Simulation summary

Compound, Symmetry, Case, Theory, Remark, Mean electron effective mass [m_e]
LiBi₄Ta₃O₁₄, C2/c, -, r2SCAN, doubtful, 1.39
Ga₄Al₃As₇, R3, P = 4 GPa, LAK, doubtful: the result may owe much to the strain of another method's geometry, 0.38
In₆Se₅S, P3m1, -, rev-vdW-DF2, doubtful: the gap is so narrow that the bands may be inverted, 0.06
Cs₂PtBi₂, Cmcm, -, r2SCAN, -, 0.27
MnTiF₆ (manganese hexafluorotitanate), Fm3̄m, -, r2SCAN, doubtful, 3.53
Na₂PtC₆N₆, P3̄1m, -, PBEsol, -, 3.02
C₃H₁₂GaN, R3m, -, PBEsol, doubtful, 2.73
PbCd4Se5, I-4, -, WC, -, 2.46
LuScTa2O8, P2, "+1.5% biaxial strain in the (100) plane, other dimensions held", LAK, doubtful, 2.24
K₂SI₃Br₃, Fmm2, -, PBEsol, -, 0.21
AgCdAsS4, I-4, -, PBEsol, -, 0.28
Zr3TeSeS4, -, sheet, LDA, doubtful, 0.39
pyrite-type GeN2, Pa-3, -1% uniaxial strain along [111], LDA, doubtful, 0.53
elpasolite Cs₂ScAgBr₆, -, -, HSE06, -, 0.51
BeCdHgSe₃, P3m1, ε_biax = +1% in the (0001) plane, HSE06, -, 0.11
Cs2SiH6, Fm-3m, -, LDA, -, 0.41